Calculated properties

Crystal	Case	Functional	Remark	¹⁴N nuclear quadrupole coupling constant [MHz]
AlN	magnesium at the aluminum position paired with calcium at the aluminum position (Mg_Al–Ca_Al), charge 0, spin 1, about Cs symmetry, nucleus: N with 4 Al at 1.86 to 1.90 Å, 2.79 Å from the atom with the most spin, mean of 2 alike	r2SCAN on HSE06 geometries	the ground state is unsure; the sign means little, as η is near 1	-0.19